We ran r2SCAN+rVV10 on the etch step (*O)3SiH + HF(g) + H2O(g) → (*O)2SiHF + *OH + H2O(g) (HF breaking the Si-O back bond, with H2O as the proton's relay) on (101) face of α-cristobalite SiO2 carrying 4.9 Si–H per nm² (cell area 1.63 nm²) and found that its E_HOMO of the reacted slab (E_vac = 0, any gas product removed) is -7.97 eV, its bottom of the slab's unoccupied states relative to vacuum at the end of the step, with any evolved gas removed is -0.71 eV and its Δμ per cell along the outward normal (final minus initial surface, any gaseous product removed) is 0.03 e Å.